Calculated properties

Within r2SCAN ΔSCF on r2SCAN+rVV10 geometries, a surface Ge atom (bonded to 3 Ge, and to Si of the adsorbate; 0.4 Å below the adsorbate-free surface's top heavy atom) beside reacted trisilylamine (split into H8NSi3 (on Ge) and H (on Ge)) on clean (100) surface of germanium with p(2×2) ordering of buckled dimers (adsorbed at an areal density of 0.78/nm²) (remark: its lab check passed, but had no case like this; a 3p hole stands in for the 3d one; other products may be lower) is found to have a core-level Ge 3d5/2 binding energy (from the vacuum level of the adsorbate-free surface, calibrated to one measured line) of 33.89 eV, a core-level Ge 3d5/2 binding-energy shift (relative to the substrate's own line) of 0.10 eV, an initial-state part of the Ge 3d5/2 shift (relative to the substrate's own line) of 0.00 eV and a final-state (screening) part of the Ge 3d5/2 shift (relative to the substrate's own line) of 0.10 eV.
Within RPBE ΔSCF on r2SCAN+rVV10 geometries, a Ge atom (bonded to 4 F, and to Cu of the surface) of intact adsorbed GeF4 on bare Cu(111) (coverage 1.14 per nm²) (remark: its lab check passed, but had no case like this; a 3p hole stands in for the 3d one; at best metastable, as a reacted form is lower) is found to have a core-level Ge 3d5/2 binding energy (from the Fermi level, calibrated to one measured line) of 30.09 eV.
A surface Ge atom (bonded to H and 2 Ge, and to C of the adsorbate; 1.4 Å below the adsorbate-free surface's top heavy atom) beside reacted CO2 (inserted into a surface Ge-Si bond) on Si0.5Ge0.5(100) surface with OH bound to the Si atom and H to the Ge atom of each dimer, on alternating sides of the row (adsorbed at an areal density of 0.82/nm²) was studied in HSE06 ΔSCF on r2SCAN+rVV10 geometries (remark: one random arrangement of the alloy; a 3p hole stands in for the 3d one; other products may be lower), where its core-level Ge 3d5/2 binding energy (from the vacuum level of the adsorbate-free surface, calibrated to one measured line) equals 33.96 eV and its core-level Ge 3d5/2 binding-energy shift (relative to the substrate's own line) equals 0.53 eV.
A Ge atom (in GeH; bonded to H, and to 4 Mo of the surface) of reacted GeH4 (split into GeH (on Mo) and 3 × H (on Mo)) on bare Mo(110) slab (adsorbed at an areal density of 0.89/nm²) was studied in r2SCAN ΔSCF on r2SCAN+rVV10 geometries (remark: its lab check passed, but had no case like this; a 3p hole stands in for the 3d one; other products may be lower), where its core-level Ge 3d5/2 binding energy (from the Fermi level, calibrated to one measured line) equals 28.39 eV.